Simulation summary

Q: What does r2SCAN+rVV10 give for the band of the antisymmetric deformation of CH3 bonded to O (4 modes per cell) at the reacting site after the step O-Hf(OMe)3* → O-HfH(OMe)2* + H2C=O (earlier: Hf(OMe)4 monomer binds at O-H and loses OMe as MeOH) on α-cristobalite SiO2(101) with a single-silanol density of 4.9 nm⁻² (cell area 1.6 nm²) (remark: such values missed their lab check in r2SCAN+rVV10; the product may have lower forms)?
A: The harmonic wavenumber of the band's lowest mode is 1483 cm-1 and the harmonic wavenumber of the band's highest mode is 1494 cm-1.